Simulation summary

[r2SCAN and HSE06] CuPtF6 (space group P-1): optical permittivity ε_opt = 2.94, lattice contribution to the static dielectric constant = 2.05, refractive index (RI) = 1.71, birefringence Δn = 0.046, sub-gap reflectivity R = 0.069, electronic polarisability = 9.08 Å³ per formula unit
[DFT (r2SCAN)] Al₇BN₈ (space group Cm), T/K = 600: median phonon mean free path for heat conduction = 37 nm, median velocity of the phonons responsible for heat conduction = 6.2 km/s, median relaxation time τ of the heat carriers = 5.6 ps
[HSE06+SOC] BaSr(SeO4)2 (space group R-3), holes (remark: The holes are so heavy that they may hop rather than move in bands, which the calculation assumes): highest power factor normalised by the relaxation time at 300 K = 15 ×10¹⁰ W/(m K² s), highest power factor normalised by the relaxation time at 600 K = 18 ×10¹⁰ W/(m K² s), highest power factor normalised by the relaxation time at 900 K = 17 ×10¹⁰ W/(m K² s)
[DFT (r2SCAN)] CuWO4 (space group P-1), at 300 K: κL along a in a single 100 nm grain = 3.4 W/mK, intragrain lattice thermal conductivity along b for a grain size of 100 nm = 4.4 W/mK, lattice thermal conductivity along the c axis within a single 100 nm grain = 3.7 W/mK
[HSE06+SOC] Al₂SnO₅ (aluminum tin oxide) (space group Cmcm), conduction electrons: thermoelectric power at 900 K and a carrier density of 1e+18 cm⁻³ = -521 uV/K, thermoelectric power at 900 K and a carrier density of 1e+19 cm⁻³ = -325 uV/K, thermoelectric power at 900 K and a carrier density of 1e+20 cm⁻³ = -146 uV/K
[PBEsol+U] NaEuAsS₄ (space group Ama2): elastic modulus c44 = 19.2 GPa, elastic modulus c55 = 15.1 GPa, elastic modulus c66 = 13.5 GPa
[DFT (r2SCAN)] Zn2TaN3 (space group Cmc21): phonon cut-off frequency ν_max = 851 cm^-1, highest zone-center longitudinal optical phonon frequency = 847 cm^-1, phonon band centre = 360 cm^-1, Debye temperature θD from the average phonon frequency = 691 K, widest gap in the phonon density of states = 127 cm^-1, zero-point energy = 67.0 meV atom⁻¹
[DFT (r2SCAN)] NaEr(SO4)2 (space group P21/m), at 300 K: median velocity of phonons carrying heat along the worst-conducting direction = 1.4 km/s, median lifetime of heat-carrying phonons along the direction of lowest thermal conductivity = 11 ps
[DFT (r2SCAN)] CrNbN (space group P4/nmm): calculated electronic band gap = 0.00 eV
[r2SCAN+rVV10] Ca₄Sb₂S (space group I4̄2d) (remark: without LO-TO splitting): highest phonon wavenumber at q = 0 (without LO–TO splitting) = 242 cm^-1
[r2SCAN+U] CaCoP2O7 (space group P-1), at 600 K: κL = 1.4 W/mK, κL (isotopically pure) = 1.4 W/mK, phonon thermal conductivity for a grain size of 100 nm = 1.4 W/mK, phonon thermal diffusivity = 0.45 mm²/s, volumetric specific heat at constant volume = 3.13 MJ/(m³ K), specific-heat-weighted anharmonic phonon linewidth in percent of frequency = 7.6
[DFT (r2SCAN)] Y-Mg-Rh-Zn compound Y₃MgRh₃Zn₂ (space group Amm2): λe-ph = 0.37, proportion of the total e-ph coupling strength λ carried by the three lowest-lying branches = 28 %, SC transition temperature (Tc) = 0.00 K, anisotropic superconducting transition temperature = 0.10 K, Sommerfeld constant γ including the electron-phonon factor (1 + λ) = 13 mJ/(K² mol of formula units), electronic density of states N(EF) for both spin directions = 0.44 per eV per atom
[r2SCAN+rVV10 and r2SCAN] GeAs₄Se₈ (space group F4̄3m): electron Fröhlich parameter αe = 0.441, electron polaron binding energy Ep = 9.2 meV, m*_pol (electron) = 0.20 m_e, Fröhlich coupling constant α for holes = 0.805, polaronic binding energy of a hole = 17 meV, effective mass of the hole polaron = 0.68 m_e
[r2SCAN+SOC] chalcopyrite In₀.₅Ga₀.₅P, conduction electrons: maximum PF/τ at 300 K with a Seebeck coefficient of at least 100 μV/K in magnitude = 14 ×10¹⁰ W/(m K² s)
[r2SCAN+SOC] KAsF₆ (space group R3̄), p-type conduction (remark: The holes are so heavy that they may hop rather than move in bands, which the calculation assumes): thermoelectric power at 600 K and a carrier density of 1e+18 cm⁻³ = 868 uV/K, thermoelectric power at 600 K and a carrier density of 1e+19 cm⁻³ = 670 uV/K, thermoelectric power at 600 K and a carrier density of 1e+20 cm⁻³ = 472 uV/K, thermoelectric power at 600 K and a carrier density of 1e+21 cm⁻³ = 276 uV/K
[DFT (r2SCAN)] La₃Al₅O₁₂ (lanthanum aluminum oxide) (space group Ia3̄d), T/K = 300: κL = 8.0 W/mK, κL (isotopically pure) = 8.1 W/mK, phonon thermal conductivity for a grain size of 100 nm = 3.7 W/mK, phonon thermal diffusivity = 3.2 mm²/s, volumetric specific heat at constant volume = 2.52 MJ/(m³ K), specific-heat-weighted anharmonic phonon linewidth in percent of frequency = 1.4